First-principles data

Crystal, Symmetry, Functional, Result
CdIr₂S₄, "Fd3̄m, no. 227", DFT (r2SCAN), density 7.76 g/cm³; formation energy ΔEcp relative to the most competing phases -18 meV per atom; cohesive energy per atom 4.49 eV atom⁻¹
double perovskite Ba₂MgMoO₆, -, r2SCAN+U, density 6.14 g/cm³; formation energy ΔEcp relative to the most competing phases -39 meV per atom
Al₂TeS₂, "I4₁md, no. 109", r2SCAN+rVV10, density 3.24 g/cm³; formation energy ΔEcp relative to the most competing phases -8 meV per atom; cohesive energy per atom 4.25 eV atom⁻¹
CsZr3Te2, P4/nmm, rev-vdW-DF2, density 5.66 g/cm³; formation energy ΔEcp relative to the most competing phases 41 meV per atom; DOS at EF 0.64 per eV per atom
LaVO₄, "Cmce, no. 64", DFT (r2SCAN), density 4.66 g/cm³; formation energy ΔEcp relative to the most competing phases 12 meV per atom; cohesive energy per atom 6.59 eV atom⁻¹
GeSbO3(AsO4), P-1, r2SCAN+rVV10, density 4.49 g/cm³; formation energy ΔEcp relative to the most competing phases 44 meV per atom; cohesive energy per atom 4.52 eV atom⁻¹
CoMn₇O₈, "F4̄3m, no. 216", DFT (r2SCAN), density 4.71 g/cm³; formation energy ΔEcp relative to the most competing phases 58 meV per atom; cohesive energy per atom 4.94 eV atom⁻¹
RhSiTe, P-3m1, r2SCAN+rVV10, density 6.97 g/cm³; formation energy ΔEcp relative to the most competing phases 387 meV per atom; cohesive energy per atom 4.57 eV atom⁻¹; DOS at EF 0.55 per eV per atom
Sr₃Mg₃Al₈, "Immm, no. 71", DFT (r2SCAN), density 2.78 g/cm³; formation energy ΔEcp relative to the most competing phases 12 meV per atom; cohesive energy per atom 3.02 eV atom⁻¹; DOS at EF 0.27 per eV per atom
Zn₁₅GeS₁₆, "I4̄3m, no. 217", DFT (r2SCAN), density 4.06 g/cm³; formation energy ΔEcp relative to the most competing phases 44 meV per atom; cohesive energy per atom 3.18 eV atom⁻¹
CsPd2Ti4Te8, R-3m, r2SCAN+rVV10, density 6.16 g/cm³; formation energy ΔEcp relative to the most competing phases 57 meV per atom; cohesive energy per atom 4.08 eV atom⁻¹; DOS at EF 0.28 per eV per atom
Na3Sr2TaO6, Fddd, DFT (r2SCAN), density 5.08 g/cm³; formation energy ΔEcp relative to the most competing phases 18 meV per atom; cohesive energy per atom 5.31 eV atom⁻¹